Computed values

hybrid DFT (HSE06) gives a Rh-on-In substitution in Al3As4In (P-43m, no. 215) (ordered alloy) a distance between Rh and its nearest neighbor As in the -1 charge state of 2.46 angstrom, a Rh off-site displacement, q = -1 of 0.01 angstrom, a distance between Rh and its nearest neighbor As in the -2 charge state of 2.44 angstrom and a Rh off-site displacement, q = -2 of 0.20 angstrom.